{"formula": "diamond (Fd-3m) with Al on 0.781% of the C sites (1.4×10²¹ cm⁻³)", "case": "periodic array of neutral dopants, at the undoped r2SCAN lattice", "xc": "r²SCAN", "remark": "not checked against measurements", "calculated change in the band gap from the dopants' lattice strain alone [eV]": -0.033}
{"formula": "C-substituted GaSb (F-43m, 3.12% C occupancy on the Ga site, 5.5×10²⁰ cm⁻³)", "case": "periodic neutral dopants, pristine r2SCAN+rVV10 cell", "xc": "r²SCAN", "remark": "not checked against measurements", "calculated change in the band gap from the dopants' lattice strain alone [eV]": 0.095}